{"formula": "MnTiO₄", "sg": "Cmmm", "xc": "r2SCAN+U", "G-modulus [GPa]": 124, "elastic modulus (E) [GPa]": 318}
{"formula": "AuPaN₂", "sg": "R3̄m", "xc": "DFT-r2SCAN", "magnetization M [μB/atom]": 0.00}
{"formula": "ordered Mg₀.₁₂₅Cd₀.₈₇₅Te", "sg": "F4̄3m", "xc": "r2SCAN+rVV10", "magnetization M [μB/atom]": 0.00}
{"formula": "Na₅Cu₅O₆F₂(001) slab", "sg": "P2₁/m", "xc": "DFT-r2SCAN", "surface energy per unit area [J m-2]": 0.28}